Simulation summary

[HSE03] SnGePCl, two-dimensional (2D) nanosheet, +2.25% equibiaxial in-plane strain: ionization potential (IP) = 5.8 eV
[PBEsol] MnBr₂, two-dimensional (2D) nanosheet, +1.5% equibiaxial in-plane strain: ionization potential (IP) = 5.9 eV
[SCAN] GeBi2Te4, sheet, +2% uniaxial strain along a shortest lattice vector, other dimensions held (remark: doubtful): ionization potential (IP) = 4.8 eV
[LDA] InS, two-dimensional (2D) nanosheet: ionization potential (IP) = 6.6 eV
[RPBE] NaGaI₄, two-dimensional (2D) nanosheet, at the lattice parameters of NaAlI₄: ionization potential (IP) = 6.1 eV
[SCAN] Bi₂Te₂Se, two-dimensional (2D) nanosheet, +0.8% equibiaxial in-plane strain (remark: doubtful: the k-points may have missed a band edge, or a crossing of bands): ionization potential (IP) = 5.6 eV
[PW91] GeSb₂SeTe₃, two-dimensional (2D) nanosheet (remark: doubtful): ionization potential (IP) = 5.0 eV
[HSE06] SnPt₂TeS₂Se₃, two-dimensional (2D) nanosheet (remark: doubtful): ionization potential (IP) = 6.3 eV
[PBE] AlGa₅Se₆, two-dimensional (2D) nanosheet, +0.75% equibiaxial in-plane strain (remark: doubtful): ionization potential (IP) = 5.7 eV
[HSE06] In2TeSe, sheet (remark: doubtful): ionization potential (IP) = 6.1 eV
[HSE06] GeS, two-dimensional (2D) nanosheet: ionization potential (IP) = 5.5 eV
[PBE] HfW₂S₃Se₃, two-dimensional (2D) nanosheet, +0.5% equibiaxial in-plane strain: ionization potential (IP) = 5.6 eV
[PBE] ZrSSe, two-dimensional (2D) nanosheet: ionization potential (IP) = 5.7 eV
[LDA] Tl₄O₃, two-dimensional (2D) nanosheet, -1% equibiaxial in-plane strain: ionization potential (IP) = 4.8 eV
[HSEsol] NiCl₂, two-dimensional (2D) nanosheet: ionization potential (IP) = 8.0 eV
[PBEsol] ordered PbS₀.₅Se₀.₅, two-dimensional (2D) nanosheet (remark: doubtful): ionization potential (IP) = 4.4 eV
[HSEsol] In2GaAl3S9, sheet, on the lattice of In2GaSb3S9 (remark: doubtful): ionization potential (IP) = 7.5 eV
[revPBE] PbMnCl2I2, sheet, +1.2% biaxial strain in its plane: ionization potential (IP) = 5.8 eV
[LAK] WMo₂S₄TeSe, two-dimensional (2D) nanosheet, -3% equibiaxial in-plane strain (remark: doubtful): ionization potential (IP) = 5.0 eV
[r²SCAN] TiBr2, sheet: ionization potential (IP) = 4.6 eV
[PBE] CdF2, sheet, +1.6% uniaxial strain along a shortest lattice vector: ionization potential (IP) = 8.7 eV
[PBE] W2SSe3, sheet (remark: doubtful): ionization potential (IP) = 5.0 eV
[LAK] GeP, two-dimensional (2D) nanosheet: ionization potential (IP) = 6.0 eV
[PBE] CdGeI₆, two-dimensional (2D) nanosheet, -0.8% equibiaxial in-plane strain: ionization potential (IP) = 5.9 eV